DFT results

Sr2TiSnO6 (space group I4/m, tetragonal), (100) surface plane, 8.5 Å film
functional: r2SCAN
VBM depth below vacuum: 6.45 eV

AgRu (space group P-6m2, hexagonal), (11-20) surface plane, 5.4 Å film
functional: PBE
vacuum work function: 4.52 eV